SnGeSTe (space group Cm), (010) surface, 6.3 Å film
functional: BLYP
conduction band minimum below the vacuum level: 3.9 eV

Mg₄CdO₅ (space group No. 71), (010) slab, 6.6 Å slab
functional: PBE
conduction band minimum below the vacuum level: 2.9 eV

HfTiO₄ (space group No. 109), (110) slab, 7.1 Å slab
functional: HSEsol
conduction band minimum below the vacuum level: 4.6 eV

Hf2Zr2Se3STe4, sheet
functional: r2SCAN
conduction band minimum below the vacuum level: 5.0 eV

scheelite-type HfGeO₄, (001) slab, 8.0 Å slab
functional: r2SCAN
conduction band minimum below the vacuum level: 3.5 eV

tetradymite-type Sb₂SeTe₂ (space group No. 166), 2D sheet, thickness 1 layer
functional: PBE+D3(BJ)
conduction band minimum below the vacuum level: 4.2 eV

WSTe, sheet
functional: r2SCAN
remark: doubtful
conduction band minimum below the vacuum level: 4.6 eV

Bi₂Sb₂SeTe₅ (space group No. 6), 2D sheet, 2-layer slab
functional: PBE+D3(BJ)
remark: doubtful
conduction band minimum below the vacuum level: 4.6 eV

W₂S₃Se (space group No. 8), 2D sheet, thickness 1 layer
functional: LDA
remark: doubtful
conduction band minimum below the vacuum level: 3.8 eV

MgSn₂O₃ (space group No. 11), (010) slab, 4.0 Å slab
functional: PBE
conduction band minimum below the vacuum level: 2.4 eV

rock-salt SrO (space group No. 225), (110) slab, 7.2 Å slab
functional: PBEsol
conduction band minimum below the vacuum level: 1.3 eV
observed: SrO (Fm-3m): electron affinity = 1 eV

Hg₂AsI (space group No. 160), (112̄0) slab, 9.0 Å slab
functional: PBE+D3(BJ)
conduction band minimum below the vacuum level: 3.8 eV

In₅P₄As (space group No. 44), (100) slab, 8.5 Å slab
functional: PBE+D3(BJ)
conduction band minimum below the vacuum level: 4.0 eV

InTe (space group R3m), sheet, 1 layer
functional: PBE0@PBE
conduction band minimum below the vacuum level: 3.3 eV

Pb8SeS7, sheet
functional: optB88-vdW
conduction band minimum below the vacuum level: 2.9 eV

h-BN-type MgO, (112̄0) slab, 3.5 Å slab
functional: LDA
conduction band minimum below the vacuum level: 2.5 eV
observed: MgO (Fm-3m): electron affinity = 1.2 eV